At the PBE+rVV10L level, TaTiPN (I-4m2) (remark: doubtful: it includes the strain energy of another functional's geometry) shows a ΔE_mix vs. P4/mmm TaTiN2 and P4/mmm TaTiP2 of 298.6 meV per atom.